Cl6Na2NpTl [R3, #146]
functional: r²SCAN+rVV10
formation enthalpy: -2.06 eV per atom

Br2Cl6PuTl3 [C2/m, #12]
functional: r²SCAN+rVV10
formation enthalpy: -1.42 eV per atom

CeHNiSn [Pnma, #62]
functional: r²SCAN
formation enthalpy: -0.62 eV per atom

SnY5 [Cmmm, #65]
functional: r²SCAN
formation enthalpy: -0.27 eV per atom

F6K2Mo [P-3m1, #164]
functional: r²SCAN+U
formation enthalpy: -2.99 eV per atom

Ac3K3NpS8 [R-3m, #166]
functional: r²SCAN+rVV10
formation enthalpy: -2.10 eV per atom

HfZr3In2C2 [P3m1]
functional: r²SCAN
formation enthalpy: -0.83 eV per atom

AlCoMg30O32 [P4/mmm, #123]
functional: r²SCAN+U
formation enthalpy: -2.98 eV per atom

Cs2PbBr3Cl [Immm]
functional: r²SCAN+rVV10
formation enthalpy: -1.71 eV per atom

Co4PtTi [F-43m, #216]
functional: r²SCAN
formation enthalpy: -0.28 eV per atom

Co5Se8 [F-43m, #216]
functional: r²SCAN
formation enthalpy: -0.32 eV per atom

Ni4VZn3 [P4/mmm, #123]
functional: r²SCAN
formation enthalpy: -0.23 eV per atom

B2K3O6Sm [Pnma, #62]
functional: r²SCAN
formation enthalpy: -2.68 eV per atom

O7P2VZn [P21/c, #14]
functional: r²SCAN+U
formation enthalpy: -2.38 eV per atom

CoPdPt4 [P4/mmm]
functional: r²SCAN
formation enthalpy: -0.08 eV per atom

CrNp2Rb2S6 [C2/m, #12]
functional: r²SCAN+rVV10
formation enthalpy: -1.63 eV per atom

Au6Ge2Sr [C2/m, #12]
functional: r²SCAN
formation enthalpy: -0.24 eV per atom

AuVS2 [P63/mmc]
functional: r²SCAN
formation enthalpy: -0.83 eV per atom

Au5SbZn [P4/mmm, #123]
functional: r²SCAN
formation enthalpy: -0.02 eV per atom

H7IO10S [P-1, #2]
functional: r²SCAN+rVV10
formation enthalpy: -0.92 eV per atom

Au6Ca2Zn3 [R-3c, #167]
functional: r²SCAN
formation enthalpy: -0.57 eV per atom

Hf5NbZn4 [P4/mmm, #123]
functional: r²SCAN
formation enthalpy: -0.17 eV per atom

Cl12Cs4Mn3Sn [Im-3m, #229]
functional: r²SCAN+U+rVV10
formation enthalpy: -1.89 eV per atom

LaPt4Al6 [P-6m2]
functional: r²SCAN
formation enthalpy: -1.11 eV per atom